crystal	case	theory	remark	result
CNC(CH2)NC* dissociation into CH2CNC* and CN* on Ru(0001) with 7.9 preadsorbed CH per nm²	in-plane cell area 1.02 nm²	harmonic transition-state theory on rev-vdW-DF2	this method missed its lab check on clean surfaces' barriers; the layer rearranges into a lower form than its reference; the layer has a lower arrangement that the search missed; counts from the reactant's rearranged layer	log10 of the forward rate constant in s⁻¹ at 200 °C 1.2; log10 of the forward rate constant in s⁻¹ at 300 °C 3.4; log10 of the forward rate constant in s⁻¹ at 400 °C 5.0; lg(k<sub>rev</sub>/s⁻¹) at 300 °C, site-normalised, unit coverages 3.5
*CH2CHC(O)CCHC + *O → *CHCHC(O)CCHC + *OH on Mo(110)	-	harmonic transition-state theory on optB88-vdW//rev-vdW-DF2	the same calculation in rev-vdW-DF2 missed its lab check on barriers	log10 of the site-normalized forward rate constant in s⁻¹ at unit coverages, 200 °C -1.7; log10 of the site-normalized forward rate constant in s⁻¹ at unit coverages, 300 °C 0.9; log10 of the site-normalized forward rate constant in s⁻¹ at unit coverages, 400 °C 2.7; lg(k<sub>rev</sub>/s⁻¹) at 300 °C, site-normalised, unit coverages 6.3